Simulation summary

acetic acid adsorbed on amorphous Al2O3 with 7.2 OH per nm², molecularly adsorbed at 0.90 per nm² by RPA@PBEsol//r2SCAN+rVV10 (remark: not checked against measurements; one small patch, and a learned potential made the glass; the surface is metastable, as it has a lower form) => adsorption energy E_ads (negative = exothermic) -1.13 eV
NMe3 adsorbed on amorphous HfO2 with 6.7 OH per nm², molecularly adsorbed at 0.84 per nm² by r2SCAN+rVV10 (remark: not checked against measurements; one small patch, and a learned potential made the glass) => adsorption energy E_ads (negative = exothermic) -1.22 eV
acetylacetone (enol) adsorbed on 4H-SiC(0001), with one OH on each top Si atom, coverage 1.02 per nm², intact by RPBE-D3//r2SCAN+rVV10 (remark: not checked against measurements; an idealized termination) => adsorption energy E_ads (negative = exothermic) -0.52 eV
Zr(NEtMe)4 adsorbed on hydroxylated monoclinic ZrO2(-111), with 4.5 bridging OH per nm², molecularly adsorbed at 0.75 per nm² by HSE06-D3//r2SCAN+rVV10 (remark: not checked against measurements; a bond of the surface opens) => adsorption energy E_ads (negative = exothermic) -2.49 eV
freestanding monolayer h-BN with adsorbed HBr, molecularly adsorbed at 0.74 per nm² by rev-vdW-DF2//r2SCAN+rVV10 (remark: not checked against measurements) => adsorption energy E_ads (negative = exothermic) -0.19 eV
atomic H adsorbed on β-Si3N4(0001) carrying OH (6.0 per nm²) and NH (6.0 per nm²), θ = 0.67 nm⁻² by RPBE-D3//r2SCAN+rVV10 (remark: not checked against measurements; the surface is metastable, as it has a lower form) => adsorption energy E_ads (negative = exothermic) -0.08 eV, adsorption energy referenced to half a gas-phase H2 molecule 2.21 eV
Zr(NMe2)4 adsorbed on Si(110), with one H on each top Si atom, molecularly adsorbed at 0.80 per nm² by ωB97M-V//r2SCAN+rVV10 (remark: not checked against measurements) => adsorption energy E_ads (negative = exothermic) -0.71 eV
SiMe3(OMe) adsorbed on Ru(0001), with a quarter layer of O in hcp hollows (2×2), coverage 0.99 per nm², intact by r2SCAN+rVV10 (remark: not checked against measurements) => adsorption energy E_ads (negative = exothermic) -0.97 eV
AlH(CH3)I adsorbed on θ-CuAl2(001) with Al termination by r2SCAN+rVV10//rev-vdW-DF2 (remark: the same calculation in rev-vdW-DF2 missed its lab check) => E_ads (negative if bound) -2.06 eV, ΔE_f [Al(s), CH4(g), HI(g), H2(g) reference] -1.90 eV
atomic O adsorbed on W(110), with half a layer of O in threefold hollows (2×1), coverage 0.88 per nm² by RPBE (remark: not checked against measurements; a bond of the surface opens) => adsorption energy E_ads (negative = exothermic) -6.30 eV, adsorption energy referenced to half a gas-phase O2 molecule -3.40 eV
NH2 on the bare (0001) facet of hexagonal La2O3, molecularly adsorbed at 0.83 per nm² by RPBE-D3//r2SCAN+rVV10 (remark: not checked against measurements) => adsorption energy E_ads (negative = exothermic) -0.62 eV
BCl3 adsorbed on Ge(100)-(2×1), with one Cl on each dimer atom, coverage 0.78 per nm², intact by HSE06-D3//r2SCAN+rVV10 (remark: not checked against measurements) => adsorption energy E_ads (negative = exothermic) -0.29 eV
adsorbed Si3H8 on Si-terminated TaSi2(10-12) carrying 6.5 pre-adsorbed I per nm², supercell area of 1.53 nm² by RPBE//rev-vdW-DF2 (remark: the same calculation in rev-vdW-DF2 missed its lab check on clean surfaces; the surface itself rearranges; an adsorbed state may be short-lived; it may split as it lands; the search may have missed a lower arrangement of the layer) => E_ads (negative if bound) 0.21 eV
SiH3(NEt2) adsorbed on α-cristobalite SiO2(101) with 4.9 single silanols per nm², molecularly adsorbed at 0.61 per nm² by r2SCAN+rVV10 (remark: this method missed its lab check) => adsorption energy E_ads (negative = exothermic) -0.84 eV
O2 adsorbed on Hf/N-terminated HfN(100) by optB88-vdW//rev-vdW-DF2 (remark: the same calculation in rev-vdW-DF2 missed its lab check; the program warned about an electronic state) => E_ads (negative if bound) -4.39 eV, energy of formation from H2O(g) and H2(g) 0.38 eV
Hf(NMe2)4 adsorbed on bare MgO(100), molecularly adsorbed at 0.71 per nm² by r2SCAN+rVV10 (remark: not checked against measurements) => adsorption energy E_ads (negative = exothermic) -1.88 eV
SiH2Cl2 on an initially clean (110) surface of InP, molecularly adsorbed at 0.68 per nm² by r2SCAN+rVV10 (remark: this method missed its lab check; at best metastable, as a reacted form is lower in r2SCAN+rVV10) => adsorption energy E_ads (negative = exothermic) -0.75 eV
NH3 on hydroxylated β-Ga2O3(010) carrying 5.8 on-top and 5.8 bridging OH groups per square nanometre, molecularly adsorbed at 0.73 per nm² by ωB97M-V//r2SCAN+rVV10 (remark: not checked against measurements) => adsorption energy E_ads (negative = exothermic) -1.14 eV
HBr on N-terminated ε-TaN(10-11) by rev-vdW-DF2 (remark: this method missed its lab check) => E_ads (negative if bound) -0.85 eV
Al(CH3)F2(ads) on Mo(321) by optB88-vdW//rev-vdW-DF2 (remark: the same calculation in rev-vdW-DF2 missed its lab check) => E_ads (negative if bound) -2.41 eV, ΔE_f [Al(s), CH4(g), HF(g), H2(g) reference] -4.75 eV
atomic Cl on the AlN(0001) surface with its top Al atoms 75% NH2-capped and 25% NH3-capped, θ = 1.00 nm⁻² by RPBE-D3//r2SCAN+rVV10 (remark: not checked against measurements; the slab has an unscreened polarization field) => adsorption energy E_ads (negative = exothermic) -1.37 eV, adsorption energy referenced to half a gas-phase Cl2 molecule -0.07 eV
InMe3 adsorbed on bare anatase TiO2(101), molecularly adsorbed at 0.86 per nm² by ωB97M-V//r2SCAN+rVV10 (remark: not checked against measurements) => adsorption energy E_ads (negative = exothermic) -1.18 eV
Si(OEt)4 adsorbed on bare Si0.5Ge0.5(100), with buckled dimers (p(2×2)), molecularly adsorbed at 0.82 per nm² by rev-vdW-DF2//r2SCAN+rVV10 (remark: the same calculation in r2SCAN+rVV10 missed its lab check; one random arrangement of the alloy) => adsorption energy E_ads (negative = exothermic) -1.35 eV
CH3NH2 on a C54 TiSi2(131) surface terminated by both Si and Ti atoms (indexed with a < b < c) by r2SCAN+rVV10//rev-vdW-DF2 (remark: the same calculation in rev-vdW-DF2 missed its lab check) => E_ads (negative if bound) -1.74 eV, ΔE_form with CH4, NH3 and H2 gases as the energy reference -0.59 eV
PhSH adsorbed on TiN(111), with a full layer of O in the places of the next N, and H on one O in three, molecularly adsorbed at 1.08 per nm² by r2SCAN+rVV10 (remark: not checked against measurements; an idealized termination) => adsorption energy E_ads (negative = exothermic) -0.87 eV
HF on an initially clean (110) surface of GaAs, molecularly adsorbed at 0.74 per nm² by rev-vdW-DF2//r2SCAN+rVV10 (remark: the same calculation in r2SCAN+rVV10 missed its lab check) => adsorption energy E_ads (negative = exothermic) -0.46 eV
CH4(ads) on CoSi2(111) with Si termination by RPBE//rev-vdW-DF2 (remark: the same calculation in rev-vdW-DF2 missed its lab check) => E_ads (negative if bound) 0.05 eV
RuO2 adsorbed on Al-terminated RuAl(100) precovered with 20.5 O per nm², 1.07 nm² cell by RPBE//rev-vdW-DF2 (remark: the same calculation in rev-vdW-DF2 missed its lab check on clean surfaces; the surface itself rearranges; the layer rearranges into a higher form than its reference, and a lower one may exist; an adsorbed state may be short-lived; the layer has a lower arrangement that the search missed; may include a further rebuilding of the surface) => E_ads (negative if bound) -0.36 eV, change in adsorption energy relative to the clean surface (positive = weaker binding) 5.04 eV
freestanding MoS2 monolayer with adsorbed SiH2I2, molecularly adsorbed at 0.72 per nm² by RPBE-D3//r2SCAN+rVV10 (remark: not checked against measurements) => adsorption energy E_ads (negative = exothermic) -0.51 eV
BuNH2 adsorbed on bare RuO2(110), molecularly adsorbed at 0.85 per nm² by rev-vdW-DF2 (remark: the same calculation in r2SCAN+rVV10 missed its lab check) => adsorption energy E_ads (negative = exothermic) -2.43 eV
MeSH adsorbed on bare Ir(111), molecularly adsorbed at 0.98 per nm² by r2SCAN+rVV10 (remark: this method missed its lab check) => adsorption energy E_ads (negative = exothermic) -1.61 eV